Simulation summary

r²SCAN-D4//ωB97X-D3(BJ) predicts that an intermediate formed when RhCl3 undergoes gas-phase ligand exchange with GeH4 to yield RhHCl2 and GeH3Cl (singlet, whose only reacting bonds are the old Rh-Cl and the new Rh-H) (remark: not checked against measurements; a ground state's spin is unsure) has a relative enthalpy at 298 K (vs. separated reactants) of -94.7 kJ mol⁻¹. ωB97M-V//ωB97X-D3(BJ) gives the post-reaction complex of the ligand exchange WH3Cl2 + AlH3 → WH4Cl + AlH2Cl in the gas phase (doublet) (remark: not checked against measurements; strong spin-orbit coupling is left out) a relative enthalpy at 298 K (vs. separated reactants) of -191.0 kJ mol⁻¹. PW6B95-D3(BJ)//ωB97X-D3(BJ) predicts that the reactant adduct in the vapor-phase protolysis step Ta(CH3)3Cl2 + PH3 → Ta(CH3)3(PH2)Cl + HCl (singlet) (remark: not checked against measurements) has a relative enthalpy at 298 K (vs. separated reactants) of -5.2 kJ mol⁻¹. r²SCAN-D4//ωB97X-D3(BJ) gives the reactant complex of the gas-phase oxidative addition Rh(acetylacetonate)(CO) + HBr → RhH(acetylacetonate)Br(CO) (singlet; acac: acetylacetonate) (remark: not checked against measurements) a relative enthalpy at 298 K (vs. separated reactants) of -86.7 kJ mol⁻¹. PBE0-D3(BJ)//ωB97X-D3(BJ) predicts that the pre-abstraction complex for Nb(CH3)3Cl2 + NH2 → Nb(CH2)(CH3)2Cl2 + NH3 (gas phase) (doublet) (remark: not checked against measurements) has a relative enthalpy at 298 K (vs. separated reactants) of -49.3 kJ mol⁻¹. PBE0-D3(BJ)//ωB97X-D3(BJ) gives the pre-abstraction complex for InF3 + GeH3 → InF2 + GeH3F (gas phase) (doublet) (remark: not checked against measurements) a relative enthalpy at 298 K (vs. separated reactants) of -53.5 kJ mol⁻¹. ωB97M-V//ωB97X-D3(BJ) predicts that the reactant-complex minimum on the gas-phase potential energy surface for the oxidative addition Rh(CH2CHCH2)(CO) + SiHCl3 → RhH(CH2CHCH2)(SiCl3)(CO) (singlet) (remark: not checked against measurements) has a relative enthalpy at 298 K (vs. separated reactants) of -104.6 kJ mol⁻¹. ωB97M-V//ωB97X-D3(BJ) gives the initial complex of Ru(CH3)2Cl2 with Al(CH3)3 on the gas-phase ligand-exchange pathway to Ru(CH3)3Cl + Al(CH3)2Cl (triplet) (remark: not checked against measurements) a relative enthalpy at 298 K (vs. separated reactants) of -77.2 kJ mol⁻¹. r²SCAN-D4//ωB97X-D3(BJ) gives an intermediate in the insertion HfF4(g) + SiHCl(g) → Hf(SiHClF)F3(g) (singlet, with both the old and the new bonds) (remark: not checked against measurements) a relative enthalpy at 298 K (vs. separated reactants) of -114.4 kJ mol⁻¹. r²SCAN-D4//ωB97X-D3(BJ) predicts that the reactant adduct in the vapor-phase protolysis step Pt(CH3)F(CO)2 + HF → PtF2(CO)2 + CH4 (singlet) (remark: not checked against measurements) has a relative enthalpy at 298 K (vs. separated reactants) of -48.7 kJ mol⁻¹. PW6B95-D3(BJ)//ωB97X-D3(BJ) gives the product complex of the gas-phase protolysis Rh(EtCp)(cod) + CH3OH → Rh(CH3O)(cod) + EtCpH (singlet; EtCpH: 1-ethylcyclopentadiene, cod: 1,5-cyclooctadiene) (remark: not checked against measurements) a relative enthalpy at 298 K (vs. separated reactants) of 89.4 kJ mol⁻¹. PBE0-D3(BJ)//ωB97X-D3(BJ) predicts that the initial complex of CrO2Cl2 with AlI3 on the gas-phase ligand-exchange pathway to CrO2ClI + AlClI2 (singlet) (remark: not checked against measurements) has a relative enthalpy at 298 K (vs. separated reactants) of -66.9 kJ mol⁻¹. PBE0-D3(BJ)//ωB97X-D3(BJ) gives the reactant complex of the gas-phase protolysis Co(Me-amd)2 + HCOOH → Co(Me-amd)(HCOO) + HMe-amd (quartet; HMe-amd: N,N'-dimethylacetamidine, Me-amd: N,N'-dimethylacetamidinate) (remark: not checked against measurements) a relative enthalpy at 298 K (vs. separated reactants) of -47.2 kJ mol⁻¹. PW6B95-D3(BJ)//ωB97X-D3(BJ) gives the initial complex of MoH2Cl2 with BH3 on the gas-phase ligand-exchange pathway to MoH3Cl + BH2Cl (triplet) (remark: not checked against measurements) a relative enthalpy at 298 K (vs. separated reactants) of -167.0 kJ mol⁻¹. ωB97M-V//ωB97X-D3(BJ) gives the initial complex of Si(OCH3)4 with AlCl3 on the gas-phase ligand-exchange pathway to SiCl(OCH3)3 + Al(CH3O)Cl2 (singlet) (remark: not checked against measurements) a relative enthalpy at 298 K (vs. separated reactants) of -136.8 kJ mol⁻¹. ωB97M-V//ωB97X-D3(BJ) gives the initial complex of InHF2 with AlH3 on the gas-phase ligand-exchange pathway to InH2F + AlH2F (singlet) (remark: not checked against measurements) a relative enthalpy at 298 K (vs. separated reactants) of -65.2 kJ mol⁻¹.